First-principles data

Calculations on a Na interstitial defect in fluorite CaF2 with r2SCAN meta-GGA (remark: this charge state isn't settled) yield a distance from the Na atom to its nearest neighbour, F (charge 0) of 2.26 Å.